Calculated properties

amorphous Zn21.7Ge11.6W5.4O61.2 was studied in r2SCAN+rVV10 (remark: a learned potential made the glass; this method failed its lab check; its conductivities tend to be low), where its Allen-Feldman thermal conductivity at 300 K equals 0.631 W/(m K) and its thermal diffusivity at 300 K equals 0.262 mm²/s.
amorphous Ge30S50Te20 was studied in r2SCAN+rVV10 (remark: a learned potential made the glass), where its harmonic heat capacity (100 K) equals 0.226 J/(g K), its harmonic heat capacity (150 K) equals 0.285 J/(g K), its harmonic heat capacity (200 K) equals 0.321 J/(g K), its harmonic heat capacity (250 K) equals 0.342 J/(g K), its harmonic heat capacity (300 K) equals 0.356 J/(g K) and its harmonic heat capacity (400 K) equals 0.371 J/(g K).
amorphous Zr90Al10 oxide was studied in r2SCAN+rVV10 (remark: a learned potential made the glass), where its electronic dielectric constant equals 4.47 and its static dielectric constant equals 22.6.
Within r2SCAN+rVV10, amorphous Ta23.5Al7O69.4 (remark: a learned potential made the glass) is found to have a density of 6.70 g/cm³.
amorphous Al22.4Y19O51.6N7 was studied in r2SCAN+rVV10 (remark: a learned potential made the glass; this method failed its lab check; its conductivities tend to be low), where its Allen-Feldman thermal conductivity (600 K) equals 1.11 W/(m K).
amorphous Si30.5La3.4O66.1 was studied in r2SCAN+rVV10 (remark: a learned potential made the glass), where its density equals 2.691 g/cm³, its Young's modulus equals 64.903 GPa, its mean coordination of the cations equals 4.167, its mean bond length equals 1.735 Å and its formation energy equals -3.043 eV/atom.
Within r2SCAN, Ge on Si's site in amorphous Si3N4 (mean over sites, Fermi level at the valence band's top, against Ge and Si) (remark: the same calculation in HSE06 failed its lab check in oxides; a learned potential made the glass) is found to have a formation energy (charge +1) of 2.83 eV, a formation energy (charge 0) of 2.65 eV, a formation energy (charge -1) of 5.06 eV and a formation energy (charge -2) of 7.26 eV.
amorphous Ge54Si26Ti20 oxide was studied in r2SCAN+rVV10 (remark: a learned potential made the glass), where its electronic dielectric constant equals 2.82 and its static dielectric constant equals 6.39.
amorphous Ti26.1La8.7O65.2 was studied in r2SCAN+rVV10 (remark: a learned potential made the glass), where its density equals 4.65 g/cm³.
amorphous Zr17.3Ta7.7Ti7.1O67.9 was studied in r2SCAN+rVV10 (remark: a learned potential made the glass; this method failed its lab check; its conductivities tend to be low), where its Allen-Feldman thermal conductivity (100 K) equals 0.440 W/(m K), its Allen-Feldman thermal conductivity (150 K) equals 0.627 W/(m K), its Allen-Feldman thermal conductivity (200 K) equals 0.764 W/(m K), its Allen-Feldman thermal conductivity (250 K) equals 0.864 W/(m K), its Allen-Feldman thermal conductivity (400 K) equals 1.03 W/(m K) and its Allen-Feldman thermal conductivity (500 K) equals 1.08 W/(m K).
Within r2SCAN+rVV10, amorphous germanium-tellurium-selenium (5 at.% Ge, 76 at.% Te and 19 at.% Se) (remark: a learned potential made the glass; this method failed its lab check; its conductivities tend to be low) is found to have a Allen-Feldman thermal conductivity (100 K) of 0.131 W/(m K), a Allen-Feldman thermal conductivity (150 K) of 0.135 W/(m K), a Allen-Feldman thermal conductivity (200 K) of 0.136 W/(m K), a Allen-Feldman thermal conductivity (250 K) of 0.137 W/(m K), a Allen-Feldman thermal conductivity (400 K) of 0.138 W/(m K) and a Allen-Feldman thermal conductivity (500 K) of 0.138 W/(m K).
amorphous Al11.9La11.5Si9.3Zr4.5O62.8 was studied in r2SCAN+rVV10 (remark: a learned potential made the glass), where its harmonic heat capacity (500 K) equals 0.593 J/(g K) and its harmonic heat capacity (600 K) equals 0.619 J/(g K).